Calculated properties

According to ωB97X-D3(BJ), gaseous TaS2 (name: tantalum disulfide) has a centre-to-ligand Ta–S distance of 2.134 Å and an angle between two Ta–S bonds of 110 deg. According to ωB97X-D3(BJ), gaseous Ta(SH)⁺ (quartet, cation of: (sulfanyl)tantalum) has a d(Ta–S) of 2.252 Å.